{"formula": "ordered Hf0.5Zr0.5O2", "sg": "No. 7", "case": "fluorine substitutional on oxygen neighboring a scandium substitutional on hafnium (F_O–Sc_Hf), spin-1/2 center of approximate C1 symmetry in the -1 charge state, on the O site bonded to 2 Hf and 1 Zr (mean bond length 2.11 Å), polar o-phase, Hf and Zr ordered on alternate (001) planes", "xc": "r²SCAN on HSE06 geometries", "N↑ − N↓ summed over all F atoms [electrons]": 0.01, "N↑ − N↓ summed over all Hf atoms [electrons]": 0.13, "N↑ − N↓ summed over all O atoms [electrons]": 0.29, "N↑ − N↓ summed over all Sc atoms [electrons]": 0.00, "N↑ − N↓ summed over all Zr atoms [electrons]": 0.57}